Calculated properties

When Al substituting for Si at the Σ11 (113)[1-10] symmetric tilt grain boundary in fluorite NiSi2 (substituting on the most compressed Si site, one solute atom per 0.72 nm²) is calculated with r²SCAN (remark: not checked against measurements), the energy change on moving the solute from a substitutional site in bulk NiSi$_{2}$ to the segregation site is 0.17 eV.